Computed values

Formula & Symmetry & Case & Theory & Work function Φ [eV] \\
\hline
PdAg4Sn & C2/m, #12 & (010) surface, 4.3 Å film & optB88-vdW & 4.4 \\